{"formula": "clean Rh(111)", "case": "surface Rh atom (bonded to 9 Rh, and to O of the adsorbate; 0.1 Å above the adsorbate-free surface's top heavy atom) beside the adsorbed product of the step MoO2Cl* → MoO2* + Cl* (earlier: MoO2Cl2 dissociates at its bond to Cl), adsorbed at an areal density of 1.01/nm²", "xc": "RPBE ΔSCF on r2SCAN+rVV10 geometries", "remark": "its lab check passed, but had no case like this; the product may have lower forms", "E_B(Rh 3d5/2) (E_F = 0, calibrated to one experimental line) [eV]": 307.13, "Rh 3d5/2 relative binding energy (substrate line set to zero) [eV]": -0.09}